CaPtAuAl2 in P4/nmm, neutral Al interstitial, 30-atom cell, from the pure elements; r2SCAN+SOC (remark: doubtful: it includes the strain energy of another functional's geometry); formation energy: 1.1 eV
Ni2Zn3Sn2 in P63/mmc, neutral Ni vacancy (8-fold site), 42-atom cell, from the pure elements; r2SCAN+rVV10 (remark: doubtful: it includes the strain energy of another functional's geometry); formation energy: 1.4 eV
Ra2MgSb2 in Ibam, neutral antimony self-interstitial (Sb_i), 30-atom cell, μi = μi(pure element); DFT-HSE06 (remark: doubtful: it includes the strain energy of another functional's geometry); formation energy: 2.0 eV
KAs4O6Br in P6/mmm, neutral potassium self-interstitial (K_i), 36-atom cell, μi = μi(pure element); r2SCAN+D3(BJ)-ATM (remark: doubtful: it includes the strain energy of another functional's geometry); formation energy: 1.1 eV
Ga3AlPSb3 in Pmm2, neutral vacancy on the phosphorus sublattice (VP), 32-atom cell, μi = μi(pure element); DFT-r2SCAN (remark: doubtful); formation energy: 3.5 eV
GeSi2 in P63/mmc, neutral vacancy on the germanium sublattice (VGe), Si-rich limit, 36-atom supercell; optB86b-vdW (remark: doubtful: it includes the strain energy of another functional's geometry); formation energy: 1.9 eV
Ca2Cu4PtGe3 in P-4m2, neutral platinum antisite on the germanium site (PtGe) (4-fold site), 30-atom cell, μi = μi(pure element); PET-OMAD-S (machine-learned potential); formation energy: -0.2 eV
LaOs2B2 in Fddd, neutral xenon interstitial defect (Xe_i), 30-atom cell, μi = μi(pure element); DFT-r2SCAN; formation energy: 10.5 eV
V2MnBr6 in C2/m, neutral vacancy on the bromine sublattice (v_Br) (next to 3 V), 27-atom cell, μi = μi(pure element); rVV10 (remark: not the ground state); formation energy: 3.9 eV
In2GaSb3 in P21, neutral vacancy on the indium sublattice (VIn) (site 2 of 2), 24-atom cell, μi = μi(pure element); DFT-PBEsol (remark: doubtful); formation energy: 2.1 eV
CdZn6O7 in Imm2, neutral vacancy on the oxygen sublattice (VO) (site 3 of 4), 28-atom cell, μi = μi(pure element); MACE-MPA-0+D3(BJ) (machine-learned potential); formation energy: 3.8 eV
LaRuRhAs2 in I-4m2, neutral vacancy on the lanthanum sublattice (VLa), 25-atom cell, μi = μi(pure element); r2SCAN+D3(BJ); formation energy: 3.7 eV
Hf3Se2, neutral vacancy on the hafnium sublattice (VHf) (8-fold site) in a sheet, Hf-rich limit, 20-atom supercell; WC (remark: doubtful: it includes the strain energy of another functional's geometry); formation energy: 2.0 eV
Zn2SnAs3 in Cc, neutral vacancy on the zinc sublattice (VZn) (site 1 of 2), 36-atom cell, μi = μi(pure element); PET-MAD-S 1.6 (machine-learned potential); formation energy: 0.1 eV
Nb6Mo5Rh in C2/m, neutral Rh-on-Mo antisite (site 2 of 3), 24-atom cell, from the pure elements; DFT-PBEsol; formation energy: -0.5 eV
TiNbO4 in Cm, neutral vacancy on the niobium sublattice (VNb) (site 2 of 3), 36-atom cell, μi = μi(pure element); r2SCAN+rVV10 (remark: doubtful: it includes the strain energy of another functional's geometry); formation energy: 2.5 eV
Cu3PS4 in P-43m, neutral S interstitial, 32-atom cell, from the pure elements; PET-OMat-S (machine-learned potential); formation energy: 1.9 eV
ZrNi4P2 in P42/mnm, neutral vacancy on the nickel sublattice (VNi), 28-atom cell, μi = μi(pure element); DFT-PBEsol; formation energy: 1.3 eV
Hf3Zr2SSe9 in P3m1, neutral hafnium antisite on the zirconium site (HfZr) (site 2 of 2), 45-atom cell, μi = μi(pure element); HSE06+D3(BJ) (remark: doubtful: it includes the strain energy of another functional's geometry); formation energy: 0.0 eV
LaY2In in I-4m2, neutral vacancy on the lanthanum sublattice (VLa), 36-atom cell, μi = μi(pure element); DFT-PBEsol; formation energy: 1.6 eV
Mg3Cd2Zn3O8 in P3m1, neutral vacancy on the zinc sublattice (VZn) (site 2 of 3), 48-atom cell, μi = μi(pure element); MACE-MPA-0 (machine-learned potential); formation energy: 4.6 eV
RbBeI3 in C2/m, neutral vacancy on the iodine sublattice (VI) (3-fold site), 30-atom cell, μi = μi(pure element); DFT-PBEsol; formation energy: 3.0 eV
IrCo4Al5 in Cmmm, neutral cobalt antisite on the aluminum site (CoAl) (next to 6 Al, 6 Co and 2 Ir), 40-atom cell, μi = μi(pure element); DFT-PBEsol; formation energy: 2.0 eV
Zr10Ga3Sb3 in P-62m, neutral vacancy on the gallium sublattice (VGa), 32-atom cell, μi = μi(pure element); DFT (LDA) (remark: doubtful: it includes the strain energy of another functional's geometry); formation energy: 4.1 eV
TiIrO4 in Pmn21, neutral Ti-on-Ir antisite, 48-atom cell, from the pure elements; DFT-HSE06 (remark: doubtful: it includes the strain energy of another functional's geometry); formation energy: -7.3 eV
BaSrMg4 in F-43m, neutral vacancy on the barium sublattice (VBa), 24-atom cell, μi = μi(pure element); r2SCAN+SOC (remark: doubtful); formation energy: 1.8 eV
MgPd5Zn2 in I4/mmm, neutral vacancy on the magnesium sublattice (VMg), 32-atom cell, μi = μi(pure element); DFT-PBEsol; formation energy: 3.6 eV
NbCoTe2 in P3m1, neutral cobalt antisite on the niobium site (CoNb), 36-atom cell, μi = μi(pure element); r2SCAN+rVV10; formation energy: 2.1 eV
AgIn2Te3I in P1, neutral vacancy on the indium sublattice (VIn) (next to 4 Te), 28-atom cell, μi = μi(pure element); DFT-PBEsol; formation energy: 2.5 eV
KGeO6I in P312, neutral vacancy on the oxygen sublattice (VO), 27-atom cell, μi = μi(pure element); SOGGA11; formation energy: 1.4 eV
CdZn7S7Se in Pm, neutral sulfur self-interstitial (S_i), 32-atom cell, μi = μi(pure element); DFT-PBEsol; formation energy: 1.9 eV
Ag14GaSn in Amm2, neutral vacancy on the silver sublattice (VAg) (site 5 of 7), 32-atom cell, μi = μi(pure element); PET-OMat-S (machine-learned potential); formation energy: 0.8 eV